Calculated properties

Calculations on Au₃Pd (I4/mmm) with r²SCAN+rVV10 yield a net moment of 0.00 μB/atom.
Calculations on FeSiTa (Pnma) with r2SCAN meta-GGA yield a bulk modulus of 196 GPa.
Calculations on tetradymite-type Hf₂PTe₂ with r²SCAN+rVV10 yield a net moment of 0.00 μB/atom.
Calculations on the (010) surface of beta-MoB (Cmcm) with the study of adsorption in HSE06+D4 (starting from r²SCAN's structures) yield an adsorption energy of CO by HSE06+D4 of -1.894 eV.